* CuBiZrS4 (space group Imma), at 0.5 GPa: optB88-vdW theoretical smallest direct gap 0.430 eV
* tetragonal BeCN₂ (space group I-4m2, tetragonal), uniaxial [001] strain of -1%: MN15-L theoretical smallest direct gap 4.336 eV
* Rb4HClBr2 (space group P2/m), -2% uniaxial strain along [001]: DD-r2SCANH theoretical smallest direct gap 6.671 eV
* rhombohedral BaPbTe₂ (space group R-3m, rhombohedral): GW (G0W0 from PBE) theoretical smallest direct gap 2.190 eV
* rhombohedral KLi₂Cu₃P₂ (space group R-3m, rhombohedral): PBEsol (remark: doubtful: the gap is so narrow that the bands may be crossed or inverted) theoretical smallest direct gap 0.103 eV
* trigonal SrH₂S₂ (space group P-3m1, trigonal): DD-r2SCANH theoretical smallest direct gap 6.081 eV
* orthorhombic ordered Si₀.₅Sn₀.₅ (space group I2₁2₁2₁, orthorhombic): HSE12 theoretical smallest direct gap 0.967 eV
* tetragonal K₂ZnO₂ (space group I4/mmm, tetragonal): HSE06 theoretical smallest direct gap 3.491 eV
* AlInN2 (space group P-4m2), +2% uniaxial strain along [100]: r2SCANh theoretical smallest direct gap 2.113 eV; vs lab value: Al0.5In0.5N (alloy, wurtzite, P63mc): optical gap = 2.56 eV (film, sputtered on sapphire, degenerate n-type 10^20-10^21 cm-3, Burstein-Moss shifted)
* tetragonal CsCaP (space group P4/nmm, tetragonal), at a pressure of 2 GPa: HSE06 theoretical smallest direct gap 2.553 eV
* rhombohedral ThOHF (space group R-3m, rhombohedral): HSE06+D3(BJ) theoretical smallest direct gap 5.818 eV, hole mass (harmonic mean over directions) 1.143 m_e, shear modulus (Hill average) 27.19 GPa, Young's modulus (Hill average) 72.27 GPa, elastic constant C11 244.7 GPa, elastic constant C12 116.2 GPa
* trigonal ZrRuI₆ (space group P31m, trigonal): r2SCAN+rVV10 theoretical smallest direct gap 1.384 eV
* trigonal Hf₂Sn₃S₁₀ (space group P-3m1, trigonal): HSE06+D3(BJ) theoretical smallest direct gap 2.389 eV
* orthorhombic Al₂NP (space group Pmc2₁, orthorhombic), biaxial ε∥ = -2%, (010) plane: ωB97X theoretical smallest direct gap 6.349 eV
* cubic Hf₃SnO₈ (space group P-43m, cubic): LDA theoretical smallest direct gap 3.983 eV
* tetragonal LiMgBN₂ (space group I-4m2, tetragonal): evGW@r2SCAN theoretical smallest direct gap 6.037 eV
* monoclinic Hf₂GeS₄Se₂ (space group Cm, monoclinic), uniaxial [010] strain of -1.5%: HSE06+D3(BJ) theoretical smallest direct gap 1.127 eV, energy relative to the unstrained cell 2.181 meV/atom, uniaxial stress, positive in tension -2.137 GPa
* orthorhombic ordered Sn₀.₇₅Si₀.₂₅O₂ (space group Immm, orthorhombic): B3LYP+SOC theoretical smallest direct gap 3.671 eV
* tetragonal BaSn₂S₃ (space group I4/mmm, tetragonal): HSE06 theoretical smallest direct gap 0.851 eV
* tetragonal Cs₂SeCl₄Br₂ (space group I4/mmm, tetragonal), biaxial ε∥ = -3%, (001) plane: r2SCAN theoretical smallest direct gap 2.686 eV
* rhombohedral K₃TaSeTe₃ (space group R3m, rhombohedral), uniaxial [1-100] strain of +0.8%: TASK theoretical smallest direct gap 2.249 eV
* triclinic Cu₂InAlS₃Se (space group P1, triclinic): HSE06 theoretical smallest direct gap 1.927 eV, hole mass (harmonic mean over directions) 0.544 m_e
* orthorhombic Bi₄O₄TeS (space group Cmmm, orthorhombic): HSE06 theoretical smallest direct gap 1.825 eV
* tetragonal B₂AsSb (space group P-4m2, tetragonal), uniaxial [001] strain of -2.25%: HSE06 theoretical smallest direct gap 1.249 eV
* Ba3CdTa2O9 (space group P-3m1): GW (G0W0 from r2SCAN) theoretical smallest direct gap 5.489 eV
* tetragonal SrC₂ (strontium carbide) (space group P4₂/mnm, tetragonal): evGW0@r2SCAN theoretical smallest direct gap 5.113 eV
* trigonal Mg₂CdO₃ (space group P-3m1, trigonal), at a pressure of 6 GPa: evGW0@PBEsol theoretical smallest direct gap 4.281 eV
* cubic Rb₂NiF₆ (rubidium hexafluoronickelate(IV)) (space group Fm-3m, cubic): DD-RSH-CAM theoretical smallest direct gap 8.561 eV
* tetragonal Ba₃Ti₂S₇ (space group I4/mmm, tetragonal): HISS (remark: doubtful) theoretical smallest direct gap 1.156 eV
* Sn2ZrS3Se3 (space group P3m1), at 2 GPa: optB88-vdW theoretical smallest direct gap 0.923 eV
* orthorhombic Au₂CdHfSe₂Te₂ (space group Fmm2, orthorhombic), lattice parameters set to Ag₂CdHfSe₂Te₂ values: HSE06 theoretical smallest direct gap 1.336 eV
* monoclinic MgPbP₂O₈ (space group C2/m, monoclinic): r2SCAN+rVV10 theoretical smallest direct gap 1.743 eV